Computed values

Q: What does r²SCAN give for an Ag-on-W substitution (5-fold site) in α-La2W2O9 (1 of 4 replaced) (remark: doubtful)?
A: The calculated largest energy gap near the Fermi level is 1.328 eV.

Q: What does HSE give for neutral Ag on the Se site (4-fold site) in Ba2Ag2Se3 (P-1) (28-atom simulation cell)?
A: The calculated largest energy gap near the Fermi level is 1.167 eV, the calculated HOMO-LUMO energy gap ΔE_HL is 0.463 eV, the total spin magnetic moment of the cell is 1 μB and the maximum site-projected spin moment is 0.075 μB.

Task: estimate the HSE result for Sc2In10CN11 (P1).
Answer: calculated largest energy gap near the Fermi level 1.386 eV, calculated HOMO-LUMO energy gap ΔE_HL 1.386 eV and maximum site-projected spin moment 0.597 μB

Task: estimate the rVV10 result for a Sn-on-Pb substitution in MgPbBr4 (P2/m) (1 of 4 replaced).
Answer: calculated largest energy gap near the Fermi level 2.507 eV and calculated HOMO-LUMO energy gap ΔE_HL 2.507 eV